Within rSCAN, an isolated sheet of Pb5SnSe6 (Amm2) (number of layers: 1) (remark: doubtful) is found to have a VBM depth below vacuum of 4.44 eV.